When Y2ZnGe2 in P4/mbm is calculated with DFT (PBEsol), the cell volume per atom is 20.5 A^3/atom. When V3Co2Ni3Pt4 in I-4m2 is calculated with r2SCAN meta-GGA, the volumetric mass density is 13.28 g/cc, the signed distance to the hull of all other phases (positive above) is 38 meV per atom, the cohesive energy Ec is 5.37 eV atom⁻¹ and the Fermi-level density of states is 0.76 per eV per atom. When Rb2SbBrCl4 in C2 is calculated with r²SCAN+rVV10, the volumetric mass density is 3.14 g/cc, the signed distance to the hull of all other phases (positive above) is 53 meV per atom and the cohesive energy Ec is 3.00 eV atom⁻¹. We ran r2SCAN meta-GGA on GdYB4C4 in P4/m and found that its site magnetic moment (max.) is 6.99 μ_B, its saturation magnetic polarisation Js is 0.80 T, its absolute value of the spin polarization at EF is 2 % and its lowest energy among non-FM spin configurations, referenced to FM is 4 meV per magnetic atom. When TaI4Br in C2/c is calculated with HSE06 hybrid DFT, the computed minimum direct band gap is 1.99 eV. We ran r2SCAN meta-GGA on GdNb2Mo3H4 in P4/mmm and found that its cell volume per atom is 12.2 A^3/atom. We ran r²SCAN+rVV10 on Na6MgSe3S in P6_3mc and found that its E_form is -1.31 eV atom⁻¹. We ran DFT (PBEsol) on FeAl3O6 in R3 and found that its E_form is -2.58 eV atom⁻¹. We ran r2SCAN meta-GGA on AgMn2O4 in C2/c and found that its E_form is -1.60 eV atom⁻¹. When Cu6CdO8 in Fm-3m is calculated with r2SCAN meta-GGA, the cell volume per atom is 12.7 A^3/atom. We ran PBE0 on KAtF6 in Fm-3m and found that its computed minimum direct band gap is 7.28 eV, its volumetric mass density is 2.88 g/cc and its signed distance to the hull of all other phases (positive above) is -34 meV per atom. We ran r²SCAN+rVV10 on Mn6P2Se3 in R-3m and found that its cell volume per atom is 17.9 A^3/atom. We ran r2SCAN meta-GGA on Rb2CoS3 in C2/m and found that its volumetric mass density is 3.06 g/cc, its signed distance to the hull of all other phases (positive above) is 62 meV per atom and its cohesive energy Ec is 3.38 eV atom⁻¹. We ran DFT (PBEsol) on SmPdTl in P-62m and found that its volumetric mass density is 11.48 g/cc and its Fermi-level density of states is 0.83 per eV per atom. When NaU2O2Br6 in Immm is calculated with r²SCAN+rVV10, the cell volume per atom is 28.8 A^3/atom. We ran r2SCAN meta-GGA on CaCo2BeB2 in Cmmm and found that its volumetric mass density is 4.99 g/cc, its cohesive energy Ec is 4.71 eV atom⁻¹ and its Fermi-level density of states is 0.27 per eV per atom. When Ba2Ce2O5 in Ima2 is calculated with r2SCAN meta-GGA, the volumetric mass density is 5.85 g/cc, the signed distance to the hull of all other phases (positive above) is 69 meV per atom, the cohesive energy Ec is 6.13 eV atom⁻¹ and the Fermi-level density of states is 0.88 per eV per atom. We ran HSE06 hybrid DFT on lead zinc tungstate (Pb2ZnWO6) in C2 and found that its computed minimum direct band gap is 3.90 eV. We ran r²SCAN+rVV10 on CsPbBrCl2 perovskite in P4/mmm and found that its volumetric mass density is 4.37 g/cc, its signed distance to the hull of all other phases (positive above) is 33 meV per atom and its cohesive energy Ec is 3.29 eV atom⁻¹. Measurements on BeS (F-43m) find a formation enthalpy of -56.1 kcal/mol (sphalerite, powder). When B3 beryllium sulfide is calculated with r²SCAN+rVV10, the E_form is -1.24 eV atom⁻¹. When LiTmIr2 in Fm-3m is calculated with DFT (PBE), the cell volume per atom is 16.2 A^3/atom. We ran PBE0 on TlPbF3 in R3c and found that its E_form is -2.14 eV atom⁻¹. We ran mBJ on TiRhAs in F-43m and found that its computed mBJ band gap is 1.05 eV. When Sr3MgCoO6 in R-3c is calculated with r²SCAN+U (remark: the magnetic order is undecided), the magnetization M is 0.45 μB per atom.